Calculated properties

- sodium thallium silver fluoride (Na2TlAgF6) (R3, No. 146): the Bethe-Salpeter equation (on r2SCAN's bands) lowest singlet exciton binding energy from the Bethe–Salpeter equation 1.573 eV, energy of the first bright exciton relative to the lowest singlet exciton 784 meV, total oscillator strength of the first bright excitonic transition 0.15 per nm³, singlet–triplet exchange splitting of the lowest exciton 289.0 meV
- magnesium cadmium tantalum oxide (Mg7CdTa4O18) (P3, No. 143), gap: G0W0: the Bethe-Salpeter equation (on r2SCAN's bands) lowest singlet exciton binding energy from the Bethe–Salpeter equation 0.712 eV, energy spacing from the lowest singlet exciton (S1) to the first nondark one 0.000 meV, singlet–triplet exchange splitting of the lowest exciton 173.3 meV
- fluorite-type Cl2Sr (Fm-3m, No. 225): the Bethe-Salpeter equation (on r2SCAN's bands) lowest singlet exciton binding energy from the Bethe–Salpeter equation 0.911 eV, energy of the first bright exciton relative to the lowest singlet exciton 510 meV, total oscillator strength of the first bright excitonic transition 13.75 per nm³, singlet–triplet exchange splitting of the lowest exciton 117.8 meV
- AsBrO (C2, No. 5): the Bethe-Salpeter equation (on r2SCAN's bands) lowest singlet exciton binding energy from the Bethe–Salpeter equation 0.550 eV, energy of the first bright exciton relative to the lowest singlet exciton 0.000 meV, total oscillator strength of the first bright excitonic transition 2.66 per nm³, oscillator strength f of the lowest-energy bright exciton, maximized over light polarization 8.0 per nm³, singlet–triplet exchange splitting of the lowest exciton 726.4 meV